First-principles data

Calculations on Ba8Sb5I (space group I-4) with r2SCAN+rVV10 yield an EFG V_zz (I) of 2.35 ×10²¹ V/m², an I quadrupolar asymmetry parameter η_Q of 0.00, an I quadrupolar coupling magnitude of 39.2 MHz and a highest NQR transition frequency for I of 11.7 MHz.